First-principles data

| Compound | Space group | System | Functional | Result | observed |
|---|---|---|---|---|---|
| C3NbTa2 | C2/c | - | PET-OMat-S (machine-learned potential) | volume 11.3 Å³ per atom | - |
| FePd3 | Pm-3m | lattice parameters set to Ni3Fe values | AM05 | net magnetic moment μ 0.93 Bohr magnetons per atom | unstrained FePd3 (Cu3Au type (L1_2), Pm-3m): saturation moment per atom 0.975 μB |